First-principles data

[Zr(C4H5NO4)(OH)2(H2O)2] in aqueous solution, pentagonal bipyramidal, singlet, ligand bound by 1 amine N and 2 carboxyl O; ligand, in any protonation state: iminodiacetate / ωB97M-V/SMD//B3LYP-D4 with no outer waters / Zr–H₂O Wiberg bond order (highest value): 0.32